Computed values

formula  space group  system  theory  result
Hf6NiSb2  P-62m  neutral Hf vacancy, site 3f at 0.4 0 0, Hf-rich  r²SCAN  unrelaxed E_form 2.87 eV; net magnetic moment change Δμ 0.0 μ_B
Rb4Mg3H10  Cmce  interstitial H  r2SCAN with HSE06 band edges  transition level (+/-) above E_v 2.66 eV; transition level (+/-) below E_c 1.80 eV